First-principles data

compound  case  theory  remark  transition-state energy relative to that on the clean surface, both referenced to the gas phase [eV]
I abstraction from CH3CH2I* to give C2H5* and I* on Mo(110) bearing 1.7 PhEt per nm²  1.75 nm² cell, PhEt: ethylbenzene  RPBE//rev-vdW-DF2  a structure isn't fully relaxed; the search may have missed a lower arrangement of the layer; the clean surface's cell may differ in width  0.50
reaction TiCpCl3* + H* → TiCpCl2* + HCl* on Si-terminated C54-TiSi2(111) precovered with 13.9 H per nm²  slab cell with a surface area of 1.36 nm²  r2SCAN+rVV10//rev-vdW-DF2  the same calculation in rev-vdW-DF2 missed its lab check on clean surfaces' barriers; the surface itself rearranges; may include a further rebuilding of the surface; the clean surface's value is doubtful; it binds differently on the clean surface  0.64
reaction Ru(acac)2(CO)2* → Ru(CH3C(O)CHC(CH2)O)(acac)(CO)2* + H* on Ru(10-15) precovered with 1.2 acac per nm²  1.69 nm² cell, acac: acetylacetonate  r2SCAN+rVV10//rev-vdW-DF2  the same calculation in rev-vdW-DF2 missed its lab check on clean surfaces' barriers; it binds differently on the clean surface  0.24
reaction Ni(PF3)* → Ni* + PF3* on Ni-terminated δ-Ni2Si(100) (axes b < a < c) precovered with 1.9 PF3 per nm²  slab cell with a surface area of 1.05 nm²  RPBE//rev-vdW-DF2  the clean surface's value is doubtful  0.36